- orthorhombic Ba8PbZn15O24 [Fmm2], (010) surface: r²SCAN surface energy per unit area 0.95 J/m²